Neutral v_V in VSbO5 (space group C2/c) (28-site supercell) was studied in hybrid DFT (HSE06), where its calculated widest gap near the Fermi level equals 3.072 eV, its calculated gap between filled and empty levels equals 3.072 eV, its net spin moment of the cell equals 3 μB and its largest spin moment on one atom equals 0.848 μB.
TiCo2Al2 (space group R3m) was studied in DFT-PBEsol, where its transverse speed of sound in a polycrystal equals 2.601 km/s and its elastic Debye temperature equals 371.5 K.
A (11-20) slab of O3-type NaTiS2 (film thickness 3.5 Å) was studied in hybrid DFT (HSE06), where its density of states within about 0.2 eV of the Fermi level equals 0.527 states/eV per atom.
Within hybrid DFT (HSE06), a (0001) slab of AcAt3 (space group P6_3/m) (film thickness 9.8 Å) is found to have an electron affinity of 2.71 eV.
A (10-11) film of Ni2AuIn4 (about 7 Å thick (on the ordered crystal's own axes)) was studied in WC, where its density of states within about 0.2 eV of the Fermi level equals 0.589 states/eV per atom.
Within hybrid DFT (HSE06), neutral Li_i in AgS2 (space group P2/c) (24-atom supercell, S-rich conditions) (remark: doubtful: it includes the strain energy of another functional's geometry) is found to have a formation energy of -1.83 eV.
Within MVS, Y_Zr (4-fold site) in ordered Zr0.75Ti0.25O2 (space group Fmm2) (substitution level 1/6) is found to have a net spin moment of the cell of 1 μB and a largest spin moment on one atom of 0.122 μB.
Within hybrid DFT (HSE06), neutral Al_W (14-fold site) in Nb5W4Al (space group P4/mmm) (40-site supercell) is found to have a density of states within about 0.4 eV of the Fermi level of 0.511 states/eV per atom.
ordered CaCd0.5Hg0.5Ge (space group P-4m2) was studied in hybrid DFT (HSE06), where its calculated band gap equals 0.00 eV.
A (11-20) slab of Co3Ni (space group R-3m) (film thickness 7.3 Å) was studied in hybrid DFT (HSE06), where its density of states within about 0.2 eV of the Fermi level equals 0.192 states/eV per atom, its spin polarisation near the Fermi level equals 47.12 % and its largest spin moment on one atom equals 2.203 μB.
HfCo2Al5 (space group I4/mmm) was studied in DFT (r2SCAN), where its lattice constant a equals 3.936 Å, its lattice constant c equals 14.57 Å, its density equals 6.343 g/cm³, its mean distance to the nearest neighbour equals 2.479 Å and its shortest distance between two atoms equals 2.378 Å.
AlBN2 (space group P-4m2) was studied in DFT (r2SCAN), where its lattice constant a equals 2.797 Å and its lattice constant c equals 8.200 Å.
Within DFT (r2SCAN), a (100) slab of Cs2TeCl4Br2 (space group I4/mmm) (film thickness 3.8 Å) is found to have an electron affinity of 3.51 eV.
Within HSE06+D3(BJ), Ti3MoS4Se2Te2 (space group Cm) is found to have a magnetic moment of 0.17 μB per atom.
P_S (5-fold site) in MnSbS2Cl (space group Pnma) (substitution level 1/16) was studied in SOGGA11 (remark: not the ground state), where its net spin moment of the cell equals 39 μB and its largest spin moment on one atom equals 4.405 μB.
Within rVV10, a two-dimensional crystal of VSn3SSe7 (space group Cm) (1 layer thick) is found to have a formation energy of -0.27 eV per atom.